First-principles data

## Ba2S3 in I41md, +3% uniaxial strain along [001]
HSE06@PBE results
computed minimum vertical band gap: 2.568 eV